Calculated properties

Compound  Space group  Case  Functional  Remark  Result
β-Ga2O3  C2/m  Be on Ga's site next to F on O's site, charge 0, at a 4-fold site of Ga and a 3-fold site of O, Cs symmetry, local vibrational mode: the highest of 2  r2SCAN  its lab check passed, but had no case like this  harmonic wavenumber 907 cm-1
surface Co(CO)₃(NO) splitting into Co(CO)₃ and NO, all adsorbed, on Co/Si-terminated CoSi(100) precovered with 5.1 CH₃ per nm²  -  surface cell area 1.17 nm²  harmonic transition-state theory on optB88-vdW//rev-vdW-DF2  the same calculation in rev-vdW-DF2 missed its lab check on clean surfaces' barriers; the barrier may be too high, as the path starts above the reactants' lowest state; the saddle has no imaginary mode on a rigid slab; the surface itself rearranges; the layer rearranges into a higher form than its reference, and a lower one may exist; any barrier to entering the layer is left out; may be too fast, as any rise to the separated fragments isn't counted; further bonds break past the saddle  log10 of the reactive uptake coefficient at 300 °C, excluding site blocking by the layer 0.0
the aqueous oxidation of the Si-H bond of Si(CH3)3-H (a cluster model of hydrogen-rich SiC or SiCO) by H2O2  -  3 further explicit waters, etchant at 1 mol/L, one-step oxidation  r2SCAN-D4/SMD//B3LYP-D4  this method missed its lab check  free energy of the pre-reaction complex with respect to the isolated reactants at 25 °C 26.7 kJ/mol; transition-state free energy at 25 °C referenced to infinitely separated reactants (Si–O and H–O bonds formed, Si–H and O–O bonds broken, 4 H transferred) 90.3 kJ/mol; Gibbs free energy of the product complex relative to the separated reactants at 25 °C -419.6 kJ/mol
amorphous In-Ga oxide (In:Ga = 2:1)  -  O atom (bonded to 3 In and 1 Ga at 2.08 to 2.17 Å), defect-free, quenched sample 6  r2SCAN  such values missed their lab check; a learned potential made the glass  ¹⁷O quadrupole coupling C_Q (eQV_zz/h) 0.66 MHz; EFG asymmetry parameter η 0.74
zinc-blende gallium(III) phosphide  F4̄3m, No. 216  Ga vacancy, total magnetic moment 1 μB for q = -2 and 0 μB for q = -3  r2SCAN  the carrier changes its orbital on the way; from an extrapolated curve; such barriers missed their lab check, and real ones can be far lower  classical barrier for electron capture at charge state -2 (configuration-coordinate diagram) 0.47 eV
reaction Rh(MeCp)(chd)* → Rh(cyclo[CH2CHCHCHCHCH])(MeCp)* + H* on Rh(211) precovered with 11.2 H per nm²  -  1.78 nm² cell, chd: 1,3-cyclohexadiene  optB88-vdW//rev-vdW-DF2  the same calculation in rev-vdW-DF2 missed its lab check on clean surfaces' barriers; the barrier may be too low, as DFT didn't follow the whole path; DFT didn't follow the whole path; the clean surface's value is doubtful; it binds differently on the clean surface  ΔEa,app (covered − clean), with gas-phase reference states 1.07 eV
Cl solute at the (112̄3)[11̄00] STGB in hcp Ru  -  substituted for Ru, areal solute concentration 1.21 atoms/nm²  r2SCAN + Landauer transport  this method missed its lab check on pure metals' clean boundaries; may not be converged  ΔγGB (specific resistance change from the clean GB) 0.028 fΩ m²; areal resistance 0.678 fΩ m²; mean electron reflectivity 54.2 %; Landauer conductance per unit area 0.7991 ×10¹⁵ S/m²
adsorbed cyclo-C(CH₃)(NCH₃)N(CH₃)Si on the (0001) surface of cobalt  -  -  optB88-vdW//rev-vdW-DF2  the same calculation in rev-vdW-DF2 missed its lab check  formation energy relative to CH₄(g), NH₃(g), SiH₄(g) and H₂(g) 3.06 eV